HSE03 run on MgLu2TiO6(010) surface (space group P2_1/c), slab thickness = 11.1 Å finished: EA = 2.4 eV
r2SCAN+SOC run on Ba4Ge2O (space group P2_1/m), Al dopant on a Ge site (site 1 of 2), 1 out of 8 finished: DOS near E_F (about ±0.4 eV) = 0.385 states/eV per atom
optB86b-vdW run on Cd5SSe4 (space group I-4m2), (100) surface, 8.5 Å film finished: ionization potential (IP) = 5.8 eV
optPBE-vdW run on Pt4Ag(10-11) surface (space group R-3m), slab thickness = 9.5 Å finished: electron work function = 5.5 eV
DFT (r2SCAN) run on TaCoCuAl (space group P4mm), Ir dopant on a Co site, 1 out of 8 finished: unit-cell edge length a = 2.827 Å, c-axis lattice parameter = 6.645 Å, doped-site bond distance d_avg, averaged over the 13 nearest neighbours = 2.700 Å, relative change in volume per atom = 1.210 %
r2SCAN+SOC run on PtNi3Si4 (space group P2_1/m), Zn dopant on a Si site (next to 6 Ni and 2 Si), 1 out of 16 (remark: doubtful: it includes the strain energy of another functional's geometry) finished: ΔE_sub = 0.3 eV
MACE-MPA-0 (machine-learned potential) run on Sc3Te2Se2 (space group C2/m) finished: Hill shear modulus = 33.39 GPa, isotropic Young's modulus in the Voigt–Reuss–Hill (VRH) scheme = 80.81 GPa, Poisson's ratio (Hill) = 0.210, v_L (polycrystal) = 4.231 km s⁻¹, polycrystalline transverse sound velocity = 2.563 km s⁻¹, Debye temperature from elastic wave velocities = 286.2 K
PET-OMAD-S (machine-learned potential) run on Ba2Pt5Ga4 (space group Fmmm), neutral Ba vacancy, 33-atom supercell, elemental reference states finished: formation energy = 2.6 eV
DFT (r2SCAN) run on RhNiP (space group P4/nmm), (100) surface, 3.5 Å film finished: DOS near E_F (about ±0.2 eV) = 0.409 states/eV per atom
r2SCAN+SOC run on HfPd2In (space group P4/mmm), neutral In-on-Pd antisite, 32-atom cell finished: DOS near E_F (about ±0.4 eV) = 0.397 states/eV per atom
SevenNet-l3i5 (machine-learned potential) run on Pd3CuZn (space group Cmcm), neutral Pd vacancy (site 2 of 3), 30-atom supercell, elemental reference states finished: formation energy = 1.5 eV
r2SCAN+D3(BJ) run on beta-gallium monoselenide (space group P6_3/mmc), Nb dopant on a Ga site, 1 out of 16 finished: unit-cell edge length a = 3.775 Å, c-axis lattice parameter = 16.05 Å, doped-site bond distance d_avg, averaged over the 4 nearest neighbours = 2.531 Å, relative change in volume per atom = 1.132 %